Calculated properties

With binary-encounter-Bethe (BEB) theory on Hartree-Fock orbitals with an ωB97M-V threshold, we obtain for gaseous InCl(NMe2) (name: chloro(dimethylamido)indium) (remark: not checked against measurements) an electron-impact total ionization cross section (TICS) at 70 eV of 15.0 Å², an electron-impact total ionization cross section (TICS) at 100 eV of 14.5 Å², an electron-impact total ionization cross section (TICS) at 200 eV of 11.6 Å², an electron-impact total ionization cross section (TICS) at 500 eV of 6.93 Å² and an electron-impact total ionization cross section (TICS) at 1000 eV of 4.24 Å².

Calculations on a C atom (bonded to 2 H, C and S) of intact adsorbed BuSH on bare Cu(111) slab (coverage = 1.14/nm2) with r2SCAN on r2SCAN+rVV10 geometries yield a ground-state Bader charge of C of -0.09 e, a final-state Bader charge of C, including the core-hole charge of -1.07 e and an adsorbate Bader electron gain in the core-hole state (overstates charge transfer) of 0.58.

Calculations on monoclinic (P21/c) ZrO2 with Te on 6.25% of the cation sites (stress-free, one quasi-random Zr30Te2O64 cell) with HSE06 (remark: not checked against measurements) yield a calculated energy gap (counting any defect levels) of 4.4 eV.

With r2SCAN with HSE06 band edges, we obtain for Na on Al's site in YAl3N4 in Cm (an ordered alloy, on the 2a site with 4 N neighbours at a mean 1.95 Å) (remark: such peaks were too low in GaN) a PL peak position for radiative electron capture by the -1 charge state of 1.64 eV.

With PBE0-D3(BJ), we obtain for the gas-phase reaction YCp2(CF3) → YCp2 + CF3 (remark: not checked against measurements) a bond dissociation enthalpy, ΔH_298 of 338.7 kJ/mol and an entropy of reaction, ΔS_rxn (T = 298 K, P = 1 bar) of 172 J/(mol K).

With HSE06-D3(BJ)//r2SCAN+rVV10, we obtain for the reaction Ga* + 3 F* + 3 Hhfac(g) → Ga vacancy + Ga(hfac)3(g) + 3 HF(g) at a top Ga atom (originally bonded to 3 F and 2 O) on fluorinated (010)-oriented beta-phase Ga2O3, fluorine areal density 11.6×10¹⁴ cm⁻² (periodic surface cell, 1.37 nm² in area) (remark: r2SCAN+rVV10 missed its lab check on which materials etch; the surface is metastable, as it has a lower form) an overall reaction energy per removed atom of 2.93 eV.

Calculations on the second transition state in the aqueous cleavage of the In-O bond of In(OH)2(H2O)-OZn(OH)(H2O)2 (a cluster model of an oxide of In, Ga, Zn or Sn, such as IGZO or ITO) by H3PO4 (3 further explicit waters, etchant at 1 mol/L, a path on which the metal first binds the new group; at this point: H transfer) with B3LYP-D4/C-PCM yield an In–O_LG distance (LG: leaving group) of 2.280 Å and an unsigned wavenumber of the imaginary mode of 613 cm-1.

With PBE0-D3(BJ) on r2SCAN+rVV10 geometries, we obtain for one Kr atom in organosilicate glass (SiCOH) with CH3/Si = 1/3 (Si30C10O55H30 model) (lowest-energy solute site in one amorphous cell, centred 3.22 Å from the nearest atom of the solute-free host, minimum solute–host separation r(Kr–H) = 3.28 Å) (remark: not checked against measurements; the glass is a bond-switching model) a solution energy E_sol (gas-phase reference, negative = bound) of -0.33 eV.

With DD-RSH-CAM, we obtain for a substitutional Ag impurity at the Sc site (AgSc) in ScAl7N8 in Cm (atomically ordered alloy) (remark: a further charge may be stable) a lowest stable charge state q of -2 e.

Calculations on CH3O/Rh(211) with optB88-vdW//rev-vdW-DF2 (remark: the same calculation in rev-vdW-DF2 missed its lab check) yield a formation energy w.r.t. CH4(g) + H2O(g) + H2(g) of 0.31 eV.

With r2SCAN, we obtain for an O atom (of a hydroxyl; neighbours Zn at 1.98 Å (which has 4 O), Ga at 2.08 Å (5 O), In at 2.21 Å (5 O); H at 1.016 Å; 1.02 Å from the defect) at interstitial H (charge -1; as a hydroxyl; nearest metals Zn at 2.2 Å, Ga at 2.5 Å, Ga at 2.7 Å, In at 2.8 Å and Ga at 3.0 Å) in amorphous 1:3:2 indium-gallium-zinc oxide (remark: not checked against measurements; a learned potential made the glass; it may ionize in a larger cell; metals trap two of the electrons, and in HSE06 such forms are almost never as stable as charge +1; includes a lasting rearrangement of the glass; without the cell's charged background, about 0.2 eV higher per unit of positive charge; with the core hole its sign may differ) an O 1s binding energy shift in the initial-state approximation, relative to the O mean in the pristine film of 0.21 eV and a change in the atom's initial-state O 1s binding energy on introducing the defect of 0.95 eV.

Calculations on an S atom (in C2H5S; bonded to C, and to 3 Mo of the surface) of the adsorbed product of the step EtSH → SEt* + H* (EtSH dissociates at a bond to H) on bare Mo(110) slab (coverage = 0.89/nm2) with r2SCAN+rVV10 (remark: the product may have lower forms) yield a d_S-C of 1.85 Å, a shortest adsorbate–surface S–Mo distance of 2.41 Å, a d_max(S–Mo_surf) of 2.47 Å and a vertical offset Δz from the highest non-H atom of the pre-adsorption surface of 1.8 Å.

With ωB97M-V//ωB97X-D3(BJ), we obtain for the ligand redistribution HfF4(g) + TiCl4(g) → HfClF3(g) + TiCl3F(g) (remark: not checked against measurements) a 298 K reaction enthalpy of -5.6 kJ/mol, a free enthalpy of reaction Δ_rG at 100 °C and 1 bar of -14.4 kJ/mol, a free enthalpy of reaction Δ_rG at 200 °C and 1 bar of -16.8 kJ/mol, a free enthalpy of reaction Δ_rG at 300 °C and 1 bar of -19.1 kJ/mol and a free enthalpy of reaction Δ_rG at 400 °C and 1 bar of -21.5 kJ/mol.

With HSE06 on r2SCAN geometries, we obtain for a Zn atom (bonded to 3 O; to 5 O without the defect; 2.40 Å from the defect) at an O vacancy holding one H (charge -1; as H on metal; the missing O was bonded to 2 Ga and 1 Zn; nearest metals Ga at 1.7 Å, Ga at 1.9 Å, Zn at 2.4 Å, Ga at 2.6 Å and Ga at 3.7 Å) in amorphous 2:1:1 indium-gallium-zinc oxide (remark: such values missed their lab check; a learned potential made the glass; the structure isn't a minimum in HSE06; metals trap two of the electrons, and in HSE06 such forms are almost never as stable as charge +1) a ⁶⁷Zn quadrupole coupling C_Q (eQV_zz/h) of -25.8 MHz.

With transition-state theory with Eckart tunneling on ωB97M-V//ωB97X-D3(BJ), we obtain for the gas-phase reaction Hf(CH3)2Cp2 + SiH3NHSiH3 → Hf(N(SiH3)2)(CH3)2Cp + CpH (second reactant: a molecular model of an imide bridge; surface modeled: silicon nitride) (remark: not checked against measurements) a log10 k_HPL at 100 °C (k in cm³/molecule/s) of -34.4, a log10 k_HPL at 200 °C (k in cm³/molecule/s) of -30.7, a log10 k_HPL at 300 °C (k in cm³/molecule/s) of -28.1 and a log10 k_HPL at 400 °C (k in cm³/molecule/s) of -26.3.

With CCSD(T)//ωB97X-D3(BJ), we obtain for the gas-phase dissociative ionization e⁻ + AlMe2(NMe3) → AlMe2 + NMe3⁺ + 2 e⁻ (remark: not checked against measurements) a thermochemical threshold at 0 K of 8.91 eV.

With scalar-relativistic Hartree-Fock, we obtain for an isolated neutral Cl–Rh atom pair (head-on approach along the lowest potential curve found, at the stated c.m. energy) (remark: not checked against measurements) a r_min at 1000 eV of 0.558 Å and a r_min at 3000 eV of 0.3816 Å.

With vdW-DF2, we obtain for SiMe3(NHSiMe3) adsorbed on bare Ru(0001) (coverage 0.99 per nm², reacted: split into Si2C5H16N (on Ru) and CH3 (on Ru), 1 Si-C bond opened) (remark: the same calculation in r2SCAN+rVV10 missed its lab check; other products may be lower) an adsorption energy with surface reaction, referenced to the gas-phase molecule (exothermic negative) of -0.21 eV.

Calculations on a substrate-free HfO2 film with a thickness of 6 cation layers, cut parallel to the (010) plane of the polar Pca21 crystal (in-plane variable-cell relaxation, area A taken as cut, bare surfaces, polar axis ∥ [001]) with HSE06 on r2SCAN+rVV10 geometries (remark: not checked against measurements) yield a surface formation energy (mean of both faces) of 1.9 J/m², an energy above the bulk monoclinic (P21/c) polymorph of 594.7 meV per cation, an energy of the parent bulk crystal relative to the bulk monoclinic (P21/c) phase of 72.4 meV per cation and a vacuum-level difference ΔE_vac between the two sides (absolute value) of 0.00 eV.

With HSE06 ΔSCF on r2SCAN+rVV10 geometries, we obtain for a C atom (in C2H6N; bonded to 3 H and N; 4.6 Å above the adsorbate-free surface's top heavy atom; one of 2 alike) of reacted Sn(NMe2)4 (split into C7H21N3Sn (with CH3 from the slab, with no bond to the surface) and C2H6N (on Si)) on (101) surface of α-cristobalite SiO2 with Si-CH3 groups at a coverage of 4.9 nm⁻² (coverage = 0.61/nm2) (remark: not checked against measurements; other products may be lower) a C 1s XPS peak shift in binding energy, referenced to the C site bonded to 3 H and N in the gas-phase TDMASn precursor of -0.02 eV.

With HSE06 on r2SCAN+rVV10 geometries, we obtain for wurtzite Ga0.75Sc0.25N with In on 16.7% of the cation sites (stress-free, one quasi-random Ga28Sc12In8N48 cell, uniform polarization reversal through the layered hexagonal structure) (remark: not checked against measurements) a ferroelectric switching energy barrier of 255.4 meV per formula unit.

Calculations on the gas-phase reaction CHCCHO → CHCCO + H with ωB97M-V//PBE0-D3(BJ) yield a ΔH_298K of reaction of 370.6 kJ/mol.

With scalar-relativistic LDA, we obtain for an isolated neutral Kr–Tc atom pair (lowest electronic state found, relative to the separated-atom limit) (remark: not checked against measurements) a pair potential V(r) at r = 1.3 Å of 51.04 eV, a pair potential V(r) at r = 1.4 Å of 33.46 eV, a pair potential V(r) at r = 1.5 Å of 21.83 eV, a pair potential V(r) at r = 1.6 Å of 14.18 eV, a pair potential V(r) at r = 1.8 Å of 5.848 eV and a pair potential V(r) at r = 2 Å of 2.238 eV.

Calculations on a Ge3≡Ge• dangling bond near the Al2O3/Ge(001) interface (0.6 Å into the Ge from interface 2, the lower (001) face of Ge against Al2O3, total charge +1, reaction: Ge-H + H in a bond of the channel → bare Ge + H2) with HSE06 (remark: one path at one site in one model; an end point may not be fully relaxed; more than one step, with one saddle converged; not checked against measurements) yield a ΔE_TS relative to a lone neutral dangling bond, H2 gas and a hole at E_v of Ge of 1.23 eV.

Calculations on NiSi in Pnma (MnP-type structure, axes b < a < c, in tension along [010], other stresses relaxed) with RPBE (remark: not checked against measurements; not well converged with the k-mesh, so an early peak may not be real) yield a nominal tensile strain at the stress maximum of 17.5 %.

With ωB97M-V//ωB97X-D3(BJ), we obtain for the gas-phase reaction WF6 + cyclo[OSiH2OSiH2OSiH2OSiH2] → W(OSiH2OSiH2OSiH2OSiH2F)F5 (second reactant: a molecular model of a siloxane ring of four Si; surface modeled: silica) a ratio of the Eckart tunneling-corrected to the uncorrected rate constant for the highest TS at 100 °C of 1, a ratio of the Eckart tunneling-corrected to the uncorrected rate constant for the highest TS at 200 °C of 1, a ratio of the Eckart tunneling-corrected to the uncorrected rate constant for the highest TS at 300 °C of 1 and a ratio of the Eckart tunneling-corrected to the uncorrected rate constant for the highest TS at 400 °C of 1.

With harmonic transition-state theory on optB88-vdW//rev-vdW-DF2, we obtain for the reaction MoO2(NH)Cl* → MoO2Cl* + NH* on Mo/N-terminated β-Mo2N(001) (remark: the same calculation in rev-vdW-DF2 missed its lab check on barriers; the program warned about an electronic state) a base-10 logarithm of the forward reaction rate constant in s⁻¹ at 200 °C of 2.2, a base-10 logarithm of the forward reaction rate constant in s⁻¹ at 300 °C of 4.1 and a base-10 logarithm of the forward reaction rate constant in s⁻¹ at 400 °C of 5.5.

With rev-vdW-DF2, we obtain for surface-bound H2 on aluminum-terminated RuAl(100) an intra-adsorbate H–H bond length of 0.75 Å.

Calculations on interstitial O near the interface of amorphous Al2O3 on amorphous InGaZnO4 (5.3 Å into the amorphous InGaZnO4 from interface 2, bonded to 1 Ga + 1 O + 1 Zn at charge +2, bonded to 1 Ga + 2 In at charge -2, Fermi level at the VBM of amorphous InGaZnO4, against O2 molecules) with HISS (remark: one site in one model; the defect moves or rebonds away from this site; its depth differs with its charge; not checked against measurements) yield a ΔH_f (q = +2) of -2.32 eV.

Calculations on an O atom (bonded to 4 In; 3.12 Å from the defect) at interstitial H (charge -1; as H on metal; nearest metals Ga at 1.8 Å, In at 2.0 Å, Ga at 2.9 Å, In at 2.9 Å and In at 3.0 Å) in glassy InGaZnO4 with LAK on r2SCAN geometries (remark: such values missed their lab check; a learned potential made the glass; usually not the lowest form at this charge) yield a nuclear quadrupole coupling constant C_Q of ¹⁷O of -2.02 MHz.

Calculations on the recoil ejection of SiF from the surface of HF-modified Si(100) (3.4 HF nm⁻² added to the bare p(2×2) buckled-dimer surface) (whole SiF group kicked along the outward surface normal, 3 Si–Si bonds to the surface, group's Si atom 1.51 Å below the topmost atom, 1.18 nm² cell, 0 K) with PBEsol on r2SCAN geometries (remark: the same calculation in r2SCAN missed its lab check on differences between elements' cohesive energies) yield an energy required to fully detach neutral SiF without re-optimisation of either fragment of 6.39 eV.

With RPBE, we obtain for pseudomorphic Os on Cu(110) (remark: the same calculation in r2SCAN+rVV10 missed its lab check on wetting) an energy cost per atom of growing monolayer 3 from strain-free bulk metal of 0.80 eV.